DFT (PBEsol) run on NaCl-type NpS, +1.6% isotropic strain within the (001) plane finished: net moment = 1.93 μB/atom
hybrid DFT (HSE06) run on GeS2 (I-42d), ε = +3% along [001], all other strain components zero finished: calculated band gap = 3.81 eV; vs measured: unstrained GeS2 (phase not stated): band gap = 3.4 eV
DFT (r2SCAN) run on MoTi2SnS8 (P3m1) finished: density of states within about 0.4 eV of the Fermi level = 0.259 states/eV per atom
PET-OMat-S (machine-learned potential) run on Ag-Co-Ni compound AgCoNi2 (Imm2) finished: shear modulus (Hill average) = 56.86 GPa, Young's modulus (Hill average) = 152.5 GPa, Poisson's ratio (Hill average) = 0.341, longitudinal speed of sound in a polycrystal = 5.012 km/s, transverse speed of sound in a polycrystal = 2.462 km/s, elastic Debye temperature = 353.9 K